DFT results

Task: estimate the DFT-PBEsol result for AgLi2NaS4Sr2 (#8).
Answer: static k value 10.6

Q: What does DFT (r2SCAN) give for AsCd2ClI2Mg (#6)?
A: The static k value is 8.0.

Task: estimate the DFT-PBEsol result for ordered GaSe0.75S1.25 (#1) (-1.2% biaxial strain in the (001) plane) (remark: doubtful).
Answer: static k value 12.8

Task: estimate the DFT-PBEsol result for As7B8P (#156) (remark: doubtful).
Answer: static k value 9.8

Task: estimate the DFT (r2SCAN) result for TiGeO4 (I-4m2) (-1.2% biaxial strain in the (110) plane).
Answer: static k value 16.3

Task: estimate the r2SCAN+D4 result for AlInMgSe4 (#82).
Answer: static k value 8.2

Q: What does DFT (r2SCAN) give for CsLuSeTe (#160)?
A: The static k value is 12.0.

Q: What does DFT-PBEsol give for Fr2NbSeCl5 (I4mm) (-1.5% uniaxial strain along [001])?
A: The static k value is 7.3.

Task: estimate the DFT (r2SCAN) result for Br2HK (#166) (on the lattice of KHCl2).
Answer: static k value 5.2

Task: estimate the DFT (r2SCAN) result for ordered K0.5Rb0.5TlO (#8) (-0.8% biaxial strain in the (010) plane).
Answer: static k value 9.5

Task: estimate the DFT-PBEsol result for C3FLa2NaO9 (#187).
Answer: static k value 10.6

Task: estimate the DFT (r2SCAN) result for NiO6SSr (#149).
Answer: static k value 10.7

Q: What does DFT-PBEsol give for CNaOP (#148)?
A: The static k value is 6.3.

Q: What does DFT-PBEsol give for Pb2S3Sr (#71)?
A: The static k value is 53.5.

Q: What does DFT-PBEsol give for ordered Rb2S0.5Se0.5 (#123) (-1% biaxial strain in the (001) plane)?
A: The static k value is 6.1.

Q: What does r2SCAN+D3(BJ)-ATM give for GaO3Sc (#54)?
A: The static k value is 19.8.

Q: What does DFT-PBEsol give for ordered Mg0.75Cd0.25Se0.5Te0.5 (#160) (remark: doubtful)?
A: The static k value is 8.6.

Q: What does DFT (r2SCAN) give for magnesium orthogermanate (#164)?
A: The static k value is 8.1.

Q: What does DFT (r2SCAN) give for K2TeBr4I2 (I4/m)?
A: The static k value is 9.1.

Q: What does DFT-PBEsol give for scheelite scandium orthovanadate?
A: The static k value is 23.1.

Task: estimate the DFT-PBEsol result for SrAs2S4 (P1).
Answer: static k value 20.4

Q: What does DFT (r2SCAN) give for CdMg2O3 (#156)?
A: The static k value is 7.0.

Q: What does SG4 give for rubidium hexafluorotantalate(V) (#225) (-1% uniaxial strain along [001])?
A: The static k value is 3.6.

Task: estimate the DFT (LDA) result for Ga2O6Sr3 (#139).
Answer: static k value 15.9

Q: What does DFT-PBEsol give for Ba3OS4Sn (#160)?
A: The static k value is 11.8.

Q: What does PBEsol+U give for BaLi2O4Ti (#121)?
A: The static k value is 11.2.

Task: estimate the DFT-PBEsol result for Cd2PbSeSnTe3 (#6) (remark: doubtful).
Answer: static k value 21.1

Q: What does DFT-PBEsol give for ordered Sn0.25Ge0.75Se2 (#5) (remark: doubtful)?
A: The static k value is 12.2.

Task: estimate the DFT (r2SCAN) result for ZrTi2Pt3Si3 (P3m1) (+1% biaxial strain in the (0001) plane).
Answer: static k value 21.1

In the lab, unstrained ZnTe (zincblende, F-43m) shows a static permittivity of 9.7 (300 K).
Q: What does DFT-PBEsol give for ZnTe (F-43m) (+1.5% shear strain between [001] and [110]) (remark: doubtful)?
A: The static k value is 11.4.

Q: What does DFT-PBEsol give for Cl6CsRb2Tl (#146)?
A: The static k value is 6.3.

Q: What does DFT-PBEsol give for Cs2AuAs (Cmcm) (at 4 GPa) (remark: doubtful)?
A: The static k value is 13.3.